When gaseous RhCl(CO)2⁺ (doublet, cation of: dicarbonylchlororhodium) is calculated with ωB97X-D3(BJ), the Rh Hirshfeld charge is 0.68 e, the Cl Hirshfeld charge is -0.12 e, the min. signed Hirshfeld charge on one CO ligand is 0.20 e, the most positive stockholder (Hirshfeld) charge on a single carbon monoxide ligand is 0.24 e, the Hirshfeld spin population on the Rh atom is 0.97 and the Hirshfeld spin population on the Cl atom is 0.00.

When gaseous Rh(acac)(C2H4)2 (name: (acetylacetonato)bis(ethylene)rhodium) is calculated with ωB97X-D3(BJ), the Rh Hirshfeld charge is 0.36 e, the acac ligand charge (Hirshfeld) is -0.23 e and the Hirshfeld charge on each ethylene ligand is -0.07 e.

When gaseous Rh(SiH3)(CO)3⁺ (doublet, cation of: tricarbonyl(silyl)rhodium) is calculated with ωB97X-D3(BJ), the Rh Hirshfeld charge is 0.36 e, the silyl Hirshfeld charge is 0.19 e, the Hirshfeld charge on each CO ligand is 0.15 e, the Hirshfeld spin population on the Rh atom is 0.73, the silyl Hirshfeld spin population is 0.06 and the min. Hirshfeld spin pop., single carbonyl ligand is 0.06.

We ran ωB97X-D3(BJ) on gaseous Rh(dmae)⁻ (quartet, anion of: (2-dimethylaminoethoxo)rhodium) (remark: a ground state's spin is unsure) and found that its Rh Hirshfeld charge is -0.42 e, its Hirshfeld charge on the 2-dimethylaminoethoxo ligand is -0.57 e, its Hirshfeld spin population on the Rh atom is 2.71 and its Hirshfeld spin population on the 2-dimethylaminoethoxo ligand is 0.29.

We ran ωB97X-D3(BJ) on gaseous RhCl(PF3)⁻ (doublet, anion of: chloro(trifluorophosphine)rhodium) and found that its Rh Hirshfeld charge is -0.10 e, its Cl Hirshfeld charge is -0.53 e, its q_Hirshfeld(PF3) is -0.37 e, its Hirshfeld spin population on the Rh atom is 1.03, its Hirshfeld spin population on the Cl atom is 0.01 and its Hirshfeld spin population on the trifluorophosphine ligand is -0.04.

When gaseous RhMeF2⁺ (quartet, cation of: difluoro(methyl)rhodium) is calculated with ωB97X-D3(BJ), the Rh Hirshfeld charge is 1.01 e, the methyl ligand charge (Hirshfeld) is 0.30 e, the Hirshfeld (stockholder) charge of each F atom is -0.15 e, the Hirshfeld spin population on the Rh atom is 2.25, the CH3 spin population (Hirshfeld) is 0.09 and the per-atom F Hirshfeld spin population is 0.33.

We ran ωB97X-D3(BJ) on gaseous Rh(NH2)(OAc)2⁺ (doublet, cation of: bis(acetato)(amido)rhodium) and found that its Rh Hirshfeld charge is 0.77 e, its net charge on the amido ligand from Hirshfeld population analysis is 0.28 e, its Hirshfeld charge on each acetato ligand is -0.02 e, its Hirshfeld spin population on the Rh atom is 0.33, its Hirshfeld spin population of the amido group is 0.65 and its Hirshfeld spin population on each acetato ligand is 0.01.

When gaseous Rh(CO)(NO)⁺ (doublet, cation of: carbonyl(nitrosyl)rhodium) is calculated with ωB97X-D3(BJ), the Rh Hirshfeld charge is 0.62 e, the q_Hirshfeld(CO) is 0.16 e, the Hirshfeld charge on the nitrosyl ligand is 0.22 e, the Hirshfeld spin population on the Rh atom is 1.37, the Hirshfeld spin density on the CO ligand is 0.06 and the Hirshfeld spin population on the nitrosyl ligand is -0.43.